DFT results

| Crystal | Symmetry | Functional | Modulus of elasticity in shear [GPa] | Young's modulus [GPa] |
|---|---|---|---|---|
| Sr3CoON2 | #123 | r²SCAN | 47 | 118 |